Calculated properties

compound & space group & case & method & remark & CBM effective mass [mₑ] \\
\hline
SnZrO3 & Amm2 & +1% biaxial strain in the (010) plane & r2SCAN & - & 0.38 \\
Sr3AsClBr2 & P4/mmm & - & PBEsol & - & 0.37 \\
HP3-silicon(IV) sulfide & - & at 6 GPa & PBEsol & - & 0.37 \\
ScLuH4F2 & I4/mmm, No. 139 & on the lattice of LuAlH4F2 & PBEsol & - & 0.64 \\
ordered Mg0.5Hg0.5Te & Pmn21, No. 31 & +1.5% uniaxial strain along [010] & vdW-DF2 & - & 0.06 \\
Ba4AsI5 & Immm, No. 71 & - & PBEsol & - & 0.46 \\
Sr2SnGeP4 & I-4 & - & AM05 & - & 0.50 \\
Sn2MgSrO6 & R3, No. 146 & on the lattice of MgCdSn2O6 & vdW-DF-cx & - & 0.32 \\
Zn3STe2 & P3m1, No. 156 & +1% uniaxial strain along [1-100], other dimensions held & GLLB-SC & - & 0.15 \\
lutetium scandium oxide (LuScO3) & R3c, No. 161 & - & HSE06 & doubtful: two programs disagree under PBEsol & 0.66 \\
Al2SSe2 & I41md, No. 109 & -3.6% uniaxial strain along [110] & r2SCAN & - & 0.43 \\
ZnKAs & P63/mmc, No. 194 & on the lattice of RbZnAs & TASK & - & 0.11 \\
Mg2ZrSiO6 & R3 & - & TPSS & - & 1.70 \\
C4HN5 & P21/c, No. 14 & +2.4% biaxial strain in the (010) plane, other dimensions held & rVV10 & - & 2.90 \\
CdLaPS & R-3m, No. 166 & +5.4% shear strain between [0001] and [1-100] & optB88-vdW & - & 0.18 \\
Sn4HfSe10 & P-3m1, No. 164 & +1.5% biaxial strain in the (0001) plane, other dimensions held & rev-vdW-DF2 & - & 0.41 \\